DFT results

SnCaSe3 (#148) was studied in r2SCAN+rVV10, where its K/μ equals 2.77, its longitudinal wave velocity equals 4.05 km/s, its S-wave velocity VS equals 2.00 km/s, its Debye sound velocity vD equals 2.25 km/s, its TD equals 222 K and its minimum lattice thermal conductivity equals 0.49 W m-1 K-1.
Within r2SCAN meta-GGA, Ga5Y4Si2 (#10) (remark: metallic, and in good metals electrons carry most of the heat) is found to have a K/μ of 1.85, a longitudinal wave velocity of 5.03 km/s, a S-wave velocity VS of 2.82 km/s, a Debye sound velocity vD of 3.14 km/s, a TD of 338 K and a minimum lattice thermal conductivity of 0.78 W m-1 K-1.